Calculated properties

VRu2Si (P4/mmm) / BEEF-vdW / formation enthalpy -0.50 eV per atom
Cs2RbGaF6 (R-3) / HSE06 / calculated band-gap energy 8.55 eV
beta-bismuth tetratitanate, ε_[010] = +0.5%, uniaxial / PBEsol / calculated band-gap energy 2.10 eV; vs experiment: unstrained Bi2Ti4O11 (monoclinic, C2/c): optical gap = 3.24 eV (powder, UV-Vis diffuse reflectance)
Ca3InO (Pm-3m) / PBEsol / formation enthalpy -1.47 eV per atom
LiYNiSi (F-43m) / LDA / average electron effective mass 0.75 m_0
Cs2PdH6 (Fm-3m) / r²SCAN+D3(BJ)-ATM / lowest Γ-point phonon frequency excluding acoustic modes (imaginary reported as negative) 59.67 cm-1 / mean high-frequency relative permittivity 2.716 / directionally averaged long-wavelength refractive index 1.648 / birefringence (n_e − n_o) 0.000
zincblende indium antimonide / PBEsol / κ_l,avg (300 K) 14.02 W/(m·K) / κ_l,avg (300 K, no isotope scattering) 14.11 W/(m·K); vs experiment: thermal conductivity = 18 W/(m K) (zincblende, 298 K)
Cd2Zn4SeS5 (P1) / r2SCAN / low-frequency dielectric constant 9.0
SrLi2SiTe4 (I-42m) / r2SCAN / lowest Γ-point phonon frequency excluding acoustic modes (imaginary reported as negative) 52.74 cm-1
PtN2O2 (R-3m) / LDA (remark: doubtful: it relaxed to a cell whose proportions differ from the given one's by over 8%) / bulk modulus B_0 60 GPa
CaZnAl (C2/m) / PBEsol / mean atomic volume 21.0 Å³ per atom
IrPt5 (P2/m) / PBEsol / density of states within about 0.4 eV of the Fermi energy 1.427 states/eV per atom / highest zone-center phonon frequency of the computed cell 202.0 cm-1